ZrHfO₄ (#2), substitutional aluminum on the zirconium site (Al_Zr), growth conditions most conducive to defect formation by r2SCAN with HSE06 band edges => formation energy with Fermi level in mid gap 1.18 eV
MgGa2GeN4 (I-42m), interstitial H, in the growth that favours it most by r2SCAN with HSE06 band edges => formation energy with Fermi level at valence band top (charge +1) -0.40 eV, formation energy with Fermi level at valence band top (charge -1) 5.52 eV